Computed values

r²SCAN+rVV10 predicts that Mg2CdB2 [R-3m, #166] has a rigidity modulus of 56 GPa and a Young's modulus (Y) of 139 GPa.